Computed values

## Ag2Ga2TeSe3 (space group C2), (20-1) surface
r²SCAN+rVV10 results
surface energy: 0.46 J/m2

## LiBa2In7 (space group P-4m2), (113) surface
r²SCAN+rVV10 results
surface energy: 0.76 J/m2